At the r2SCAN level, orthorhombic Zr3O [Cmmm] shows a ΔH_f of -1.52 eV atom⁻¹.